Al₂Fe₇ [P3̄m1, trigonal] was studied in HSE03 (remark: doubtful), where its mean atomic volume equals 13 Å³ per atom.
Within r2SCAN meta-GGA, Bi₃Au₄Ca₄As [Imm2, orthorhombic] is found to have a mean atomic volume of 26 Å³ per atom.
Within DFT-LDA, In₄TeSe₂S [Cm, monoclinic] (-3% biaxial strain in the (100) plane) is found to have a mean atomic volume of 28 Å³ per atom.
Within HSE06+D3, AuAsS₂ [Pm, monoclinic] is found to have a mean atomic volume of 25 Å³ per atom.
SnZnCo₂ [Fm3̄m, cubic] (+2.4% biaxial strain in the (110) plane) was studied in HSE06 hybrid DFT (remark: doubtful), where its mean atomic volume equals 16 Å³ per atom.
Within r2SCAN+D3(BJ), Li₂TeIBr₅ [Cm, monoclinic] is found to have a mean atomic volume of 29 Å³ per atom.
Within r2SCAN+D4, Zn₄CdSe₂Te₃ [R3m, rhombohedral] (-1% uniaxial strain along [1-100]) is found to have a mean atomic volume of 27 Å³ per atom.
SnFe₂Mn [Fm3̄m, cubic] was studied in GGA-PBEsol (remark: not the ground state), where its mean atomic volume equals 13 Å³ per atom.
Within r2SCAN meta-GGA, Al₆Zn₂Co [P6̄2m, hexagonal] is found to have a mean atomic volume of 15 Å³ per atom.
ZrS₂ [Fd3̄m, cubic] was studied in DFT-LDA, where its mean atomic volume equals 22 Å³ per atom.
Al₅N₂Sb₃ [Imm2, orthorhombic] was studied in GGA-PBEsol, where its mean atomic volume equals 19 Å³ per atom.
Within PBEsol0, AlGeP [P3m1, trigonal] is found to have a mean atomic volume of 21 Å³ per atom.
Within GGA-PBEsol, SnInTi₆ [Pm3̄, cubic] is found to have a mean atomic volume of 17 Å³ per atom.
W₃ZrS₇Se [P3m1, trigonal] was studied in DFT-LDA, where its mean atomic volume equals 18 Å³ per atom.
Within GGA-PBEsol, KRbLaYTe2S2 [P2/m] is found to have a mean atomic volume of 33 Å³ per atom.
Within PET-OMat-S (machine-learned potential), PdScAs [Pnma, orthorhombic] is found to have a mean atomic volume of 17 Å³ per atom.